Si3C2Ge [#156] by PET-OMAD-S (machine-learned potential) -> lowest optical phonon at the zone centre (negative if imaginary) -34.10 cm⁻¹
Au3K3Sb2 [#166] by PBE -> lowest optical phonon at the zone centre (negative if imaginary) 27.71 cm⁻¹
matlockite (PbFCl) [#129] by PBEsol -> lowest optical phonon at the zone centre (negative if imaginary) 44.95 cm⁻¹, mean electronic relative permittivity 4.802, long-wavelength refractive index (mean over directions) 2.191, birefringence (extraordinary less ordinary index) -0.136; vs experiment: refractive index 2.15 (single crystal, at 420 nm)
HfZrTi2O8 [Cm], -2% uniaxial strain along [010] by PBEsol -> lowest optical phonon at the zone centre (negative if imaginary) 96.29 cm⁻¹, mean electronic relative permittivity 4.893, long-wavelength refractive index (mean over directions) 2.212
GaTlCo4Re2 [#166] by PET-OMat-S (machine-learned potential) (remark: not the ground state) -> lowest optical phonon at the zone centre (negative if imaginary) 83.84 cm⁻¹
quartz (silica) [#154], biaxial ε∥ = +2%, (0001) plane by PBEsol (remark: doubtful) -> lowest optical phonon at the zone centre (negative if imaginary) 107.8 cm⁻¹
Al3GaO6 [#148], (0001) biaxial strain, ε∥ = +2%, ε⊥ = 0 by PBEsol -> lowest optical phonon at the zone centre (negative if imaginary) 197.6 cm⁻¹, mean electronic relative permittivity 3.445, long-wavelength refractive index (mean over directions) 1.856, birefringence (extraordinary less ordinary index) 0.011
orthorhombic barium titanate, uniaxial strain ε = +3% along [010] by PET-OMat-S (machine-learned potential) -> lowest optical phonon at the zone centre (negative if imaginary) 127.3 cm⁻¹
WGeSi [#107] by PBE -> lowest optical phonon at the zone centre (negative if imaginary) 177.5 cm⁻¹
silver nitrate [#167], keeping the NaNO3 lattice by PBE -> lowest optical phonon at the zone centre (negative if imaginary) -67.95 cm⁻¹
NaBiF4 [R-3m] by LDA -> lowest optical phonon at the zone centre (negative if imaginary) 87.41 cm⁻¹, mean electronic relative permittivity 2.838, long-wavelength refractive index (mean over directions) 1.685, birefringence (extraordinary less ordinary index) -0.033
GeO2 [C2221] by PET-OMAD-S (machine-learned potential) -> lowest optical phonon at the zone centre (negative if imaginary) -62.13 cm⁻¹
Ru2NbTi [#225] by r²SCAN -> lowest optical phonon at the zone centre (negative if imaginary) 183.7 cm⁻¹
InTe [R3m] by PET-MAD-S 1.6+D3(BJ) (machine-learned potential) -> lowest optical phonon at the zone centre (negative if imaginary) 33.16 cm⁻¹
SnGe3Te4 [#160] by PBEsol -> lowest optical phonon at the zone centre (negative if imaginary) 40.85 cm⁻¹
BaCu2S2 [I4/mmm] by PBE+D3 -> lowest optical phonon at the zone centre (negative if imaginary) 79.52 cm⁻¹
alpha-NiS [P63/mmc] by AM05 -> lowest optical phonon at the zone centre (negative if imaginary) 98.20 cm⁻¹
AlScN2 [#156], uniaxial strain ε = +2.4% along [11-20] by PBE -> lowest optical phonon at the zone centre (negative if imaginary) 206.8 cm⁻¹, mean electronic relative permittivity 5.906
HCdOCl [#186] by PBE -> lowest optical phonon at the zone centre (negative if imaginary) 17.52 cm⁻¹, mean electronic relative permittivity 3.470, long-wavelength refractive index (mean over directions) 1.863, birefringence (extraordinary less ordinary index) -0.119
WCs4SO6 [#143] by PET-MAD-S 1.6 (machine-learned potential) -> lowest optical phonon at the zone centre (negative if imaginary) 10.25 cm⁻¹
Pt2SiO4 [#227] by PET-OMat-S (machine-learned potential) -> lowest optical phonon at the zone centre (negative if imaginary) 55.36 cm⁻¹
Ba2ZrTiO6 [Fm-3m], +1.5% uniaxial strain along [110] by rigid-ion Morse (force field) -> lowest optical phonon at the zone centre (negative if imaginary) 116.2 cm⁻¹
Ga5BAsSb5 [#25] by PET-OMat-S (machine-learned potential) -> lowest optical phonon at the zone centre (negative if imaginary) 27.36 cm⁻¹
cuprous oxide [#224] by SevenNet-l3i5 (machine-learned potential) -> lowest optical phonon at the zone centre (negative if imaginary) 55.04 cm⁻¹
Sn2SSe [#166], keeping the Pb2SSe lattice by r²SCAN+rVV10 -> lowest optical phonon at the zone centre (negative if imaginary) -90.57 cm⁻¹
TiHf2Se6 [#164] by PBE+D3(BJ) -> lowest optical phonon at the zone centre (negative if imaginary) 21.60 cm⁻¹
Hg2SSe [P3m1], -2.25% biaxial strain in the (0001) plane by PBEsol -> lowest optical phonon at the zone centre (negative if imaginary) 19.63 cm⁻¹
CuAu-I-type Ga2AsSb, biaxial ε∥ = +1.2%, (001) plane by PBEsol -> lowest optical phonon at the zone centre (negative if imaginary) 59.49 cm⁻¹
In3HfN4 [#221] by PBEsol -> lowest optical phonon at the zone centre (negative if imaginary) 103.0 cm⁻¹
CuAl [#166], +2.4% strain along [0001], no Poisson relaxation by EAM (force field) -> lowest optical phonon at the zone centre (negative if imaginary) 156.5 cm⁻¹
Ga4P2AsSb [#38] by PBE -> lowest optical phonon at the zone centre (negative if imaginary) 48.31 cm⁻¹
HgSO4 [F-43m] by r²SCAN -> lowest optical phonon at the zone centre (negative if imaginary) -140.8 cm⁻¹